* TaCo2Al (P4/mmm), (110) surface, 3.9 Å film: r2SCAN meta-GGA (remark: doubtful: it includes the strain energy of another functional's geometry) surface formation energy 2.38 J/m²
* trigonal Te(10-11) surface, film 14.8 angstroms in thickness: revTPSS (remark: doubtful: it includes the strain energy of another functional's geometry) surface formation energy 0.47 J/m²
* wurtzite InSb(10-10) surface (P6₃mc), film 16.2 angstroms in thickness: GGA-PBE surface formation energy 0.31 J/m²
* fcc Sn(111) surface, film 13.9 angstroms in thickness: GGA-PBEsol surface formation energy 0.38 J/m² [observed: Sn (I41/amd): mean surface energy = 0.69 J/m²]